Relaxed structures from a DFT study of Pd on Ge's site at the perfect screw dislocation in Ge (Fd-3m)

They can include metastable forms and reference structures, such as a clean host or a free molecule. Learned potentials proposed many of the starting structures, and made any amorphous part.

The defect in the dipole's cell (Ge575Pd, charge +2), relaxed in r2SCAN:
576
Lattice="21.2816 -19.7002 2.0054 20.7081 19.7002 -2.014 0 0 16.0607" pbc="T T T"
Ge 30.174 10.25 -0.996
Ge 27.842 9.469 -0.762
Ge 13.862 6.913 -0.667
Ge 13.863 9.375 -0.733
Ge 25.526 6.191 -0.562
Ge 16.183 10.208 -0.588
Ge 23.174 10.282 -0.568
Ge 25.486 13.589 -0.605
Ge 18.552 6.139 -0.496
Ge 20.867 6.979 -0.484
Ge 20.856 9.442 -0.526
Ge 16.177 12.67 -0.546
Ge 23.166 12.747 -0.511
Ge 18.492 13.508 -0.47
Ge 18.587 3.678 -0.349
Ge 18.461 15.968 -0.317
Ge 20.77 16.822 -0.305
Ge 14.188 -0.471 0.044
Ge 16.446 0.381 -0.039
Ge 40.792 0.395 0.024
Ge 20.716 19.279 -0.038
Ge 5.837 0.471 0.086
Ge 30.086 0.51 0.291
Ge 14.116 -2.936 0.372
Ge 5.716 2.921 0.376
Ge 36.071 3.618 0.418
Ge 28.029 -2.841 0.476
Ge 33.759 2.747 0.543
Ge 8.048 3.674 0.625
Ge 11.835 -3.874 0.668
Ge 8.046 6.154 0.725
Ge 30.439 -7.012 0.837
Ge 11.826 -6.294 0.75
Ge 31.357 6.963 0.891
Ge 10.356 9.425 0.991
Ge 31.359 9.427 0.96
Ge 9.471 -6.988 1.088
Ge 10.36 6.958 1.081
Ge 32.748 -6.209 1.182
Ge 29.013 6.242 1.233
Ge 12.685 10.216 1.228
Ge 29.015 3.809 1.32
Ge 26.677 10.287 1.289
Ge 32.532 -3.765 1.375
Ge 7.063 -2.773 1.44
Ge 12.751 2.803 1.396
Ge 15.047 6.113 1.387
Ge 17.358 9.405 1.436
Ge 24.35 9.469 1.423
Ge 26.674 12.757 1.351
Ge 14.999 13.494 1.445
Ge 15.069 3.649 1.542
Ge 22.043 6.167 1.531
Ge 17.368 6.943 1.485
Ge 24.36 7.005 1.456
Ge 19.675 10.242 1.48
Ge 19.664 12.704 1.532
Ge 21.977 13.545 1.518
Ge 4.749 -3.641 1.569
Ge 26.719 2.909 1.586
Ge 34.923 -2.957 1.671
Ge 10.754 -0.565 1.675
Ge 19.763 2.857 1.693
Ge 22.071 3.703 1.672
Ge 21.944 16.005 1.673
Ge 34.925 -0.504 1.942
Ge 26.658 0.446 1.913
Ge 17.542 -0.451 2.029
Ge 24.397 -0.403 1.985
Ge 2.289 0.439 1.994
Ge 12.97 0.375 1.959
Ge 19.846 0.4 1.976
Ge 37.262 0.355 2.022
Ge 6.974 -0.338 2.116
Ge 20.033 -16.847 2.294
Ge 22.339 -15.992 2.305
Ge 22.253 -3.698 2.292
Ge 17.599 -2.911 2.273
Ge 24.57 -2.853 2.329
Ge 22.321 -13.53 2.442
Ge 19.959 -7 2.436
Ge 22.276 -6.159 2.44
Ge 15.289 -3.753 2.381
Ge 37.242 2.811 2.381
Ge 4.547 3.746 2.387
Ge 17.657 -12.77 2.488
Ge 24.635 -12.691 2.51
Ge 17.651 -10.304 2.536
Ge 24.635 -10.227 2.539
Ge 19.969 -9.464 2.487
Ge 15.302 -6.213 2.525
Ge 29.392 -3.657 2.467
Ge 15.337 -13.612 2.584
Ge 26.944 -6.93 2.587
Ge 10.624 -2.89 2.614
Ge 12.986 -9.5 2.744
Ge 26.951 -9.387 2.669
Ge 12.987 -7.047 2.745
Ge 32.561 3.63 2.68
Ge 29.269 -6.113 2.759
Ge 9.201 3.011 2.758
Ge 32.549 6.103 2.82
Ge 30.186 0.471 2.964
Ge 9.103 0.602 3.046
Ge 30.177 10.263 3.023
Ge 33.96 -7.023 3.212
Ge 8.298 -6.129 3.165
Ge 30.238 2.921 3.237
Ge 11.548 6.12 3.158
Ge 8.314 -3.654 3.287
Ge 11.552 3.649 3.308
Ge 27.853 7.007 3.29
Ge 13.858 9.412 3.281
Ge 27.847 9.472 3.274
Pd 31.52 -2.811 3.367
Ge 13.868 6.943 3.352
Ge 16.184 10.221 3.426
Ge 23.17 10.275 3.443
Ge 25.48 13.577 3.396
Ge 18.545 6.131 3.515
Ge 25.529 6.194 3.46
Ge 20.861 6.972 3.527
Ge 20.852 9.436 3.486
Ge 16.172 12.682 3.464
Ge 23.162 12.738 3.499
Ge 18.488 13.517 3.546
Ge 36.242 -3.747 3.613
Ge 3.539 -2.836 3.634
Ge 16.261 2.821 3.607
Ge 25.553 3.732 3.589
Ge 38.562 -2.909 3.704
Ge 23.245 2.889 3.7
Ge 18.575 3.668 3.66
Ge 18.455 15.979 3.696
Ge 20.763 16.826 3.713
Ge 28.008 -0.361 3.851
Ge 3.38 -0.391 3.993
Ge 21.016 -0.421 4.012
Ge 38.529 -0.45 3.963
Ge 16.308 0.372 3.982
Ge 23.303 0.431 3.98
Ge 40.831 0.402 4.004
Ge 20.693 19.282 4.003
Ge 13.987 -0.487 4.093
Ge 33.936 0.378 4.086
Ge 5.637 0.463 4.065
Ge 23.525 -16.805 4.286
Ge 18.851 -16.039 4.334
Ge 18.774 -3.729 4.295
Ge 21.085 -2.879 4.268
Ge 18.794 -6.19 4.438
Ge 25.839 -3.648 4.368
Ge 14.112 -2.936 4.385
Ge 28.22 -2.798 4.439
Ge 5.715 2.928 4.391
Ge 18.832 -13.572 4.475
Ge 25.817 -13.493 4.52
Ge 21.149 -12.726 4.458
Ge 21.146 -10.26 4.497
Ge 23.466 -9.419 4.532
Ge 16.478 -7.028 4.519
Ge 23.463 -6.952 4.471
Ge 31.795 -0.67 4.539
Ge 36.068 3.645 4.455
Ge 14.169 -12.791 4.639
Ge 16.482 -9.49 4.559
Ge 25.788 -6.113 4.56
Ge 11.777 -3.687 4.645
Ge 33.746 2.81 4.615
Ge 28.137 -12.67 4.687
Ge 14.166 -10.333 4.701
Ge 28.142 -10.207 4.695
Ge 7.994 3.869 4.678
Ge 30.472 -6.928 4.836
Ge 11.781 -6.166 4.751
Ge 8.006 6.291 4.753
Ge 30.469 -9.402 4.938
Ge 31.363 6.946 4.894
Ge 31.358 9.414 4.967
Ge 10.364 9.455 4.997
Ge 9.465 -6.969 5.114
Ge 32.796 -6.115 5.145
Ge 10.359 6.989 5.083
Ge 29.051 6.132 5.244
Ge 12.68 10.273 5.239
Ge 32.851 -3.631 5.259
Ge 26.659 10.31 5.299
Ge 7.071 -2.813 5.42
Ge 12.762 2.762 5.442
Ge 29.068 3.645 5.35
Ge 15.047 6.096 5.395
Ge 17.358 9.402 5.447
Ge 24.343 9.469 5.437
Ge 26.656 12.768 5.369
Ge 22.035 6.17 5.544
Ge 17.367 6.937 5.499
Ge 24.35 7.006 5.469
Ge 19.677 10.241 5.493
Ge 19.668 12.704 5.542
Ge 15.007 13.505 5.466
Ge 21.984 13.548 5.531
Ge 4.753 -3.661 5.569
Ge 26.731 2.906 5.597
Ge 15.077 3.627 5.56
Ge 35.157 -2.895 5.66
Ge 9.069 0.557 5.687
Ge 19.755 2.859 5.702
Ge 22.063 3.707 5.68
Ge 21.954 16.01 5.683
Ge 26.866 0.454 5.882
Ge 17.538 -0.455 5.991
Ge 6.856 -0.384 5.98
Ge 24.54 -0.392 5.987
Ge 35.219 -0.439 5.974
Ge 19.823 0.4 5.96
Ge 37.469 0.403 6.04
Ge 12.849 0.328 6.122
Ge 2.285 0.436 6.061
Ge 20.048 -16.842 6.301
Ge 22.353 -15.993 6.314
Ge 22.291 -3.687 6.293
Ge 17.591 -2.911 6.276
Ge 24.623 -2.843 6.326
Ge 15.284 -3.759 6.397
Ge 37.294 2.84 6.388
Ge 4.543 3.742 6.4
Ge 22.333 -13.53 6.454
Ge 17.662 -12.755 6.507
Ge 24.647 -12.688 6.524
Ge 19.976 -9.453 6.505
Ge 19.969 -6.989 6.454
Ge 15.301 -6.218 6.53
Ge 22.289 -6.149 6.457
Ge 15.343 -13.594 6.613
Ge 17.657 -10.292 6.552
Ge 24.643 -10.226 6.554
Ge 26.967 -6.941 6.609
Ge 29.32 -3.646 6.644
Ge 9.201 2.883 6.623
Ge 12.981 -9.497 6.726
Ge 26.968 -9.408 6.682
Ge 12.978 -7.036 6.708
Ge 32.514 3.643 6.743
Ge 29.29 -6.117 6.792
Ge 10.622 -3.018 6.776
Ge 32.529 6.117 6.848
Ge 30.174 10.25 7.031
Ge 10.721 -0.608 7.059
Ge 31.763 -0.596 7.117
Ge 33.95 -6.945 7.235
Ge 8.276 -6.125 7.189
Ge 11.527 6.12 7.158
Ge 8.27 -3.656 7.334
Ge 31.659 -3.011 7.275
Ge 11.512 3.645 7.286
Ge 13.86 6.926 7.346
Ge 27.842 7.019 7.25
Ge 13.859 9.393 7.27
Ge 27.84 9.474 7.256
Ge 30.204 2.878 7.404
Ge 16.183 10.212 7.438
Ge 25.483 13.588 7.424
Ge 18.551 6.14 7.532
Ge 25.528 6.188 7.462
Ge 20.867 6.979 7.545
Ge 20.854 9.443 7.504
Ge 23.172 10.282 7.46
Ge 16.178 12.672 7.477
Ge 23.163 12.747 7.519
Ge 3.559 -2.841 7.64
Ge 16.28 2.828 7.631
Ge 25.548 3.726 7.599
Ge 18.494 13.51 7.559
Ge 36.298 -3.744 7.652
Ge 38.594 -2.9 7.745
Ge 23.238 2.888 7.702
Ge 18.586 3.679 7.679
Ge 18.481 15.968 7.72
Ge 20.782 16.822 7.732
Ge 33.901 0.345 7.948
Ge 23.294 0.426 7.94
Ge 3.518 -0.392 8.015
Ge 20.99 -0.421 7.995
Ge 27.873 -0.387 8.028
Ge 38.544 -0.448 8.035
Ge 16.446 0.38 7.988
Ge 20.722 19.279 7.996
Ge 14.187 -0.472 8.071
Ge 40.821 0.408 8.051
Ge 5.835 0.472 8.115
Ge 23.518 -16.804 8.311
Ge 18.885 -16.009 8.344
Ge 18.773 -3.723 8.298
Ge 21.087 -2.878 8.264
Ge 25.773 -3.659 8.414
Ge 14.114 -2.936 8.399
Ge 30.073 0.571 8.39
Ge 5.716 2.921 8.404
Ge 18.851 -13.553 8.488
Ge 25.815 -13.497 8.544
Ge 21.163 -12.715 8.468
Ge 21.153 -10.255 8.51
Ge 23.469 -9.417 8.546
Ge 16.469 -7.026 8.534
Ge 23.464 -6.955 8.488
Ge 18.787 -6.185 8.45
Ge 28.093 -2.817 8.549
Ge 36.085 3.638 8.454
Ge 16.478 -9.488 8.575
Ge 25.783 -6.121 8.574
Ge 33.774 2.774 8.591
Ge 14.154 -12.772 8.66
Ge 14.15 -10.303 8.715
Ge 28.132 -10.206 8.742
Ge 11.833 -3.874 8.696
Ge 8.048 3.673 8.654
Ge 28.127 -12.66 8.754
Ge 11.825 -6.294 8.778
Ge 8.047 6.152 8.754
Ge 30.468 -6.962 8.874
Ge 31.354 6.974 8.922
Ge 30.467 -9.429 8.963
Ge 10.359 9.42 9.02
Ge 31.36 9.435 8.989
Ge 9.47 -6.987 9.116
Ge 10.36 6.954 9.108
Ge 32.783 -6.165 9.245
Ge 28.992 3.866 9.342
Ge 28.999 6.284 9.254
Ge 12.696 10.188 9.252
Ge 26.677 10.285 9.315
Ge 32.794 -3.696 9.393
Ge 12.75 2.803 9.422
Ge 15.044 6.117 9.406
Ge 26.674 12.756 9.379
Ge 7.057 -2.775 9.471
Ge 17.366 6.944 9.513
Ge 24.36 7.004 9.481
Ge 17.355 9.406 9.465
Ge 24.35 9.468 9.45
Ge 19.673 10.242 9.511
Ge 15.008 13.481 9.479
Ge 4.742 -3.642 9.601
Ge 26.714 2.92 9.616
Ge 15.067 3.651 9.565
Ge 22.043 6.166 9.559
Ge 19.659 12.703 9.565
Ge 21.974 13.543 9.552
Ge 35.116 -2.931 9.658
Ge 10.753 -0.565 9.704
Ge 19.763 2.857 9.72
Ge 22.071 3.702 9.697
Ge 21.937 16.002 9.717
Ge 26.637 0.454 9.934
Ge 35.014 -0.483 9.966
Ge 24.379 -0.396 10.013
Ge 2.293 0.437 10.027
Ge 12.97 0.375 9.986
Ge 19.845 0.4 10
Ge 37.323 0.379 10.05
Ge 17.541 -0.45 10.055
Ge 6.97 -0.34 10.147
Ge 20.047 -16.835 10.322
Ge 22.351 -15.983 10.335
Ge 22.242 -3.697 10.314
Ge 17.602 -2.91 10.294
Ge 24.547 -2.845 10.348
Ge 15.291 -3.752 10.405
Ge 37.265 2.828 10.41
Ge 4.545 3.738 10.418
Ge 22.328 -13.523 10.471
Ge 17.664 -12.76 10.519
Ge 24.641 -12.684 10.54
Ge 19.971 -9.459 10.517
Ge 19.96 -6.997 10.465
Ge 22.275 -6.157 10.469
Ge 15.344 -13.597 10.617
Ge 17.654 -10.298 10.566
Ge 24.641 -10.221 10.57
Ge 26.961 -6.918 10.631
Ge 15.302 -6.21 10.553
Ge 10.624 -2.89 10.643
Ge 26.956 -9.378 10.704
Ge 29.317 -3.65 10.685
Ge 32.554 3.647 10.718
Ge 12.988 -9.495 10.773
Ge 12.988 -7.043 10.773
Ge 29.297 -6.124 10.819
Ge 9.199 3.007 10.787
Ge 32.548 6.115 10.85
Ge 30.09 0.61 11.001
Ge 9.1 0.598 11.076
Ge 30.176 10.267 11.054
Ge 33.984 -7.064 11.244
Ge 8.298 -6.13 11.194
Ge 11.547 6.112 11.186
Ge 8.313 -3.654 11.316
Ge 30.2 3.018 11.268
Ge 11.551 3.642 11.336
Ge 27.846 7.021 11.325
Ge 13.862 9.389 11.312
Ge 27.845 9.481 11.307
Ge 31.617 -2.887 11.391
Ge 13.871 6.926 11.381
Ge 25.482 13.572 11.428
Ge 18.544 6.131 11.545
Ge 25.525 6.2 11.49
Ge 20.851 9.434 11.516
Ge 16.182 10.213 11.461
Ge 23.17 10.272 11.473
Ge 16.169 12.675 11.504
Ge 23.162 12.735 11.53
Ge 16.26 2.825 11.635
Ge 25.545 3.739 11.618
Ge 20.862 6.971 11.556
Ge 18.483 13.514 11.583
Ge 36.282 -3.763 11.657
Ge 38.584 -2.913 11.748
Ge 3.534 -2.841 11.674
Ge 23.239 2.893 11.73
Ge 18.575 3.668 11.689
Ge 18.432 15.973 11.755
Ge 20.747 16.821 11.762
Ge 27.958 -0.34 11.892
Ge 38.543 -0.455 12.001
Ge 3.377 -0.396 12.029
Ge 21.005 -0.419 12.041
Ge 16.309 0.374 12.01
Ge 23.289 0.436 12.011
Ge 40.839 0.399 12.04
Ge 20.685 19.277 12.044
Ge 13.988 -0.486 12.122
Ge 33.97 0.372 12.08
Ge 5.634 0.456 12.099
Ge 23.525 -16.808 12.317
Ge 18.763 -3.729 12.321
Ge 21.068 -2.878 12.29
Ge 31.752 -0.569 12.347
Ge 18.868 -16.026 12.364
Ge 25.737 -3.643 12.419
Ge 14.115 -2.935 12.412
Ge 5.711 2.92 12.423
Ge 18.839 -13.564 12.506
Ge 21.154 -12.722 12.488
Ge 21.145 -10.258 12.527
Ge 16.476 -7.027 12.549
Ge 23.455 -6.955 12.501
Ge 18.791 -6.19 12.466
Ge 28.047 -2.782 12.519
Ge 36.071 3.645 12.479
Ge 25.811 -13.503 12.551
Ge 16.482 -9.488 12.59
Ge 23.463 -9.42 12.562
Ge 25.772 -6.112 12.591
Ge 33.753 2.801 12.628
Ge 14.17 -12.784 12.671
Ge 28.13 -12.688 12.718
Ge 14.166 -10.328 12.732
Ge 28.13 -10.231 12.727
Ge 11.78 -3.686 12.673
Ge 7.99 3.857 12.709
Ge 11.782 -6.165 12.781
Ge 7.999 6.276 12.785
Ge 30.46 -6.991 12.894
Ge 31.36 6.952 12.926
Ge 30.457 -9.451 12.976
Ge 10.36 9.418 13.034
Ge 31.357 9.419 12.999
Ge 9.466 -6.966 13.144
Ge 10.354 6.961 13.117
Ge 32.814 -6.306 13.228
Ge 32.821 -3.89 13.319
Ge 29.044 6.152 13.285
Ge 12.686 10.198 13.293
Ge 26.661 10.307 13.337
Ge 29.049 3.673 13.396
Ge 15.046 6.095 13.432
Ge 26.658 12.766 13.403
Ge 7.073 -2.816 13.452
Ge 12.761 2.762 13.473
Ge 17.368 6.934 13.531
Ge 24.349 7.007 13.502
Ge 17.359 9.398 13.481
Ge 24.344 9.47 13.469
Ge 19.678 10.238 13.524
Ge 14.988 13.483 13.509
Ge 4.756 -3.665 13.603
Ge 26.716 2.919 13.632
Ge 15.077 3.625 13.593
Ge 22.034 6.17 13.576
Ge 19.669 12.702 13.576
Ge 21.985 13.546 13.562
Ge 35.089 -2.947 13.658
Ge 9.069 0.553 13.719
Ge 19.753 2.859 13.734
Ge 22.062 3.708 13.714
Ge 21.956 16.008 13.718
Ge 26.834 0.469 13.925
Ge 17.535 -0.453 14.024
Ge 35.177 -0.484 13.995
Ge 6.856 -0.388 14.013
Ge 24.513 -0.388 14.022
Ge 19.82 0.401 13.994
Ge 2.279 0.429 14.098
Ge 37.435 0.369 14.064
Ge 12.851 0.327 14.153
Ge 20.05 -16.845 14.333
Ge 22.353 -15.998 14.346
Ge 22.239 -3.69 14.331
Ge 17.59 -2.91 14.307
Ge 15.283 -3.757 14.428
Ge 24.545 -2.84 14.368
Ge 37.277 2.816 14.413
Ge 4.537 3.733 14.432
Ge 22.33 -13.536 14.485
Ge 17.661 -12.757 14.537
Ge 19.971 -9.457 14.535
Ge 19.959 -6.994 14.484
Ge 22.274 -6.153 14.485
Ge 15.343 -13.594 14.642
Ge 24.642 -12.697 14.555
Ge 17.653 -10.295 14.583
Ge 24.633 -10.236 14.583
Ge 26.947 -6.958 14.633
Ge 15.301 -6.217 14.561
Ge 29.247 -3.663 14.632
Ge 26.956 -9.424 14.71
Ge 12.978 -7.034 14.739
Ge 9.201 2.878 14.657
Ge 12.98 -9.495 14.758
Ge 29.266 -6.139 14.823
Ge 10.627 -3.019 14.807
Ge 32.512 3.632 14.759
Ge 32.526 6.108 14.873
Ge 31.726 -0.653 14.98
Ge 10.723 -0.61 15.09
Ge 8.278 -6.126 15.221
Ge 31.592 -3.067 15.231
Ge 11.527 6.112 15.196
Ge 33.962 -7.051 15.295
Ge 11.511 3.639 15.321
Ge 27.845 7.012 15.299
Ge 8.275 -3.656 15.365
Ge 30.207 2.849 15.417
Ge 25.544 3.731 15.639
Ge 36.179 -3.763 15.705
Ge 3.561 -2.842 15.672
Ge 16.28 2.828 15.666
Ge 23.235 2.89 15.738
Ge 38.512 -2.917 15.796
Ge 33.838 0.306 15.945
Ge 3.519 -0.393 16.047
Ge 20.986 -0.42 16.032
Ge 27.858 -0.398 16.048
Ge 23.291 0.429 15.983
Ge 38.504 -0.462 16.074
Ge 23.512 -16.811 16.344
Ge 18.761 -3.724 16.338
Ge 21.072 -2.878 16.31
Ge 18.871 -16.027 16.373
Ge 25.722 -3.678 16.422
Ge 18.842 -13.567 16.518
Ge 21.155 -12.726 16.499
Ge 21.144 -10.265 16.541
Ge 23.446 -6.967 16.514
Ge 18.784 -6.187 16.483
Ge 25.806 -13.509 16.575
Ge 16.475 -9.491 16.606
Ge 23.46 -9.428 16.575
Ge 16.467 -7.028 16.567
Ge 25.761 -6.137 16.596
Ge 14.151 -12.778 16.689
Ge 14.147 -10.308 16.745
Ge 28.117 -12.678 16.784
Ge 28.117 -10.229 16.769
Ge 30.449 -9.466 16.989
